Computed values

Task: estimate the r²SCAN+rVV10 result for the reaction HfCp(NMe2)3 → C11H22HfN3* + H* (by C-H scission; HfCp(NMe2)3 = (cyclopentadienyl)tris(dimethylamido)hafnium) on clean (110) facet of Mo (supercell area of 1.12 nm²) (remark: crowded by its periodic images).
Answer: C–H separation at the saddle point for the bond that breaks 1.49 Å, lower bound on the imaginary frequency along the reaction coordinate at the transition state 1130 cm-1 and ZPE contribution to the energy of the transition state measured from the separated reactants -0.14 eV

Task: estimate the r²SCAN+rVV10 result for the reaction BuSH → C4H9S* + H* (by C-H scission; BuSH = butanethiol) on clean (0001) facet of Ru (supercell area of 1.01 nm²).
Answer: C–H separation at the saddle point for the bond that breaks 1.47 Å and lower bound on the imaginary frequency along the reaction coordinate at the transition state 920 cm-1

Q: What does r²SCAN+rVV10 give for the reaction HfCp(NMe2)3 → C11H22HfN3* + H* (by C-H scission; HfCp(NMe2)3 = (cyclopentadienyl)tris(dimethylamido)hafnium) on clean (111) facet of Cu (supercell area of 0.88 nm²)?
A: The C–H separation at the saddle point for the bond that breaks is 1.83 Å, the lower bound on the imaginary frequency along the reaction coordinate at the transition state is 246 cm-1 and the ZPE contribution to the energy of the transition state measured from the separated reactants is -0.17 eV.

Q: What does r²SCAN+rVV10 give for the reaction benzaldehyde → C7H5O* + H* (by C-H scission) on bare W(110) (1.13 nm² cell)?
A: The C–H separation at the saddle point for the bond that breaks is 1.70 Å, the lower bound on the imaginary frequency along the reaction coordinate at the transition state is 1010 cm-1 and the ZPE contribution to the energy of the transition state measured from the separated reactants is -0.27 eV.

Task: estimate the r²SCAN+rVV10 result for the reaction iPrOH → C3H7O* + H* (by C-H scission, on the surface's metal atoms; iPrOH = isopropanol) on bare TiN(100) surface (supercell area of 1.16 nm²).
Answer: C–H separation at the saddle point for the bond that breaks 1.68 Å and lower bound on the imaginary frequency along the reaction coordinate at the transition state 961 cm-1